DFT results

Formula  Symmetry  Case  Method  Volume [Å³/atom]
CrSSe  P3m1  +1% biaxial strain in the (0001) plane  rev-vdW-DF2  18.4